{"formula": "TlSbF8", "sg": "Cmmm", "xc": "DFT (r2SCAN)", "effective mass of electrons [m_0]": 0.78}
{"formula": "HfSi3", "sg": "Cmcm", "xc": "DFT (PBEsol)", "magnetization M [μB per atom]": 0.0}